First-principles data

Ba3BiAs4 [Immm]
functional: BEEF-vdW
remark: doubtful: it includes the strain energy of another functional's geometry
E$_{f}$: -0.85 eV/atom